Computed values

Compound; System; Functional; Remark; Result
low quartz (silica); defect pair of carbon at the oxygen position and carbon at the oxygen position; DFT-r2SCAN; -; "binding energy of the complex (> 0 is attractive) for C_O⁰ + C_O⁰ -> (C_O–C_O)⁰ 4.40 eV; binding energy of the complex (> 0 is attractive) for C_O¹⁻ + C_O⁰ -> (C_O–C_O)¹⁻ 3.62 eV"
wurtzite gallium nitride; defect pair of lithium at the gallium position and interstitial beryllium; DFT-HSE06; Li_Ga–Be_i can rearrange into a lower defect; binding energy of the complex (> 0 is attractive) for Fermi level at the valence band maximum 2.37 eV
w-aluminum nitride; defect pair of germanium at the aluminum position and germanium at the aluminum position; PBE0; the host may rearrange around Ge_Al–Ge_Al(-2); binding energy of the complex (> 0 is attractive) for Ge_Al¹⁻ + Ge_Al¹⁻ -> (Ge_Al–Ge_Al)²⁻ 0.08 eV
diamond-cubic germanium; defect pair of substitutional bismuth and substitutional silicon; DFT-HSE06; -; "binding energy of the complex (> 0 is attractive) for Fermi level at the valence band maximum -0.03 eV; binding energy of the complex (> 0 is attractive) for Fermi level in the middle of the gap -0.03 eV; binding energy of the complex (> 0 is attractive) for Fermi level at the conduction band minimum -0.03 eV; binding energy of the complex (> 0 is attractive) for neutral pair from neutral constituents -0.03 eV"
bixbyite indium(III) oxide; defect pair of interstitial hydrogen and interstitial hydrogen; DFT-r2SCAN; -; binding energy of the complex (> 0 is attractive) for H_i¹⁺ + H_i¹⁺ -> (H_i–H_i)²⁺ -0.29 eV
m-hafnia; defect pair of calcium at the hafnium position and silicon at the hafnium position; DFT-r2SCAN; "some electrons of Ca_Hf–Si_Hf(-4) may be the host's own; Ca_Hf–Si_Hf(-4) may not be converged; some electrons of Si_Hf(-2) may be the host's own"; binding energy of the complex (> 0 is attractive) for Ca_Hf²⁻ + Si_Hf²⁻ -> (Ca_Hf–Si_Hf)⁴⁻ -0.35 eV
wurtzite zinc oxide; defect pair of copper at the zinc position and sodium at the zinc position; PBE0; a level of Na_Zn may be missing; "binding energy of the complex (> 0 is attractive) for Cu_Zn¹⁺ + Na_Zn¹⁻ -> (Cu_Zn–Na_Zn)⁰ 0.64 eV; binding energy of the complex (> 0 is attractive) for Cu_Zn⁰ + Na_Zn¹⁻ -> (Cu_Zn–Na_Zn)¹⁻ 0.14 eV"
4H-silicon carbide; defect pair of a carbon-on-silicon antisite defect and interstitial nitrogen; DFT-HSE06; "C_Si–N_i(-1) can rearrange into a lower defect; C_Si–N_i can rearrange into a lower defect; N_i can rearrange into a lower defect"; binding energy of the complex (> 0 is attractive) for Fermi level at the conduction band minimum 1.80 eV